| Formula | Symmetry | System | Functional | Result |
|---|---|---|---|---|
| wurtzite zinc(II) oxide | - | -0.5% uniaxial strain along [1-100] | rigid-ion Morse (force field) | elastic strain energy 0.095 meV/atom; longitudinal stress in uniaxial tension (+) or compression (−) -0.517 GPa |
| Ti2Pt2S3Se5 | Pm | +1.5% uniaxial strain along [001] | HSE06+D3(BJ) | elastic strain energy 0.476 meV/atom; longitudinal stress in uniaxial tension (+) or compression (−) 0.595 GPa |
| LiC2O2 | C2/m | +2% biaxial strain in the (010) plane, other dimensions held | mBEEF | elastic strain energy 1.875 meV/atom; average in-plane normal stress (+ tensile, − compressive) 2.600 GPa |
| zinc-blende SiGe | F-43m | +2.25% uniaxial strain along [110] | WC | elastic strain energy 4.646 meV/atom; longitudinal stress in uniaxial tension (+) or compression (−) 3.051 GPa |
| BeCdGeS3O | P1 | +1% biaxial strain in the (010) plane | DFT (PBEsol) | elastic strain energy 1.213 meV/atom; average in-plane normal stress (+ tensile, − compressive) 1.050 GPa |
| β-zirconium molybdate | - | -2.25% uniaxial strain along [001] | DFT (PBEsol) | elastic strain energy 3.159 meV/atom; longitudinal stress in uniaxial tension (+) or compression (−) -3.498 GPa |
| Hf2PtSe3STe2 | Cm | +3% biaxial strain in the (001) plane, other dimensions held | r2SCAN+D3(BJ) | elastic strain energy 17.85 meV/atom; average in-plane normal stress (+ tensile, − compressive) 3.564 GPa |
| TiPdGe | F-43m | -0.75% biaxial strain in the (110) plane | DFT (PBEsol) | elastic strain energy 1.554 meV/atom; average in-plane normal stress (+ tensile, − compressive) -1.956 GPa |
| BaCu2GeSe4 | I222 | -0.75% biaxial strain in the (001) plane | DFT-LDA | elastic strain energy 0.717 meV/atom; average in-plane normal stress (+ tensile, − compressive) -0.607 GPa |
| Na2TaBiO6 | R3 | +0.8% biaxial strain in the (10-10) plane | DFT (r2SCAN) | elastic strain energy 1.283 meV/atom; average in-plane normal stress (+ tensile, − compressive) 2.061 GPa |
| GaAl2N2P | P3m1 | -0.75% uniaxial strain along [11-20] | SevenNet-l3i5 (machine-learned potential) | elastic strain energy 0.259 meV/atom; longitudinal stress in uniaxial tension (+) or compression (−) -0.814 GPa |
| Ba3Sr3As2PBr3 | Cm | +3.6% biaxial strain in the (010) plane, other dimensions held | DFT (r2SCAN) | elastic strain energy 17.61 meV/atom; average in-plane normal stress (+ tensile, − compressive) 2.019 GPa |
| wurtzite aluminum nitride | - | -2% uniaxial strain along [0001] | MEAM (force field) | elastic strain energy 3.003 meV/atom; longitudinal stress in uniaxial tension (+) or compression (−) -4.362 GPa |
| lead hafnate (PbHfO3) | R3m | -2.25% biaxial strain in the (0001) plane | DFT-LDA | elastic strain energy 13.44 meV/atom; average in-plane normal stress (+ tensile, − compressive) -7.105 GPa |
| rhombohedral Al4C3 | R-3m | +1.2% uniaxial strain along [11-20] | DFT (PBEsol) | elastic strain energy 1.399 meV/atom; longitudinal stress in uniaxial tension (+) or compression (−) 3.260 GPa |
| MgBiO3 | R-3 | -1% biaxial strain in the (10-10) plane | BEEF-vdW | elastic strain energy 2.111 meV/atom; average in-plane normal stress (+ tensile, − compressive) -2.165 GPa |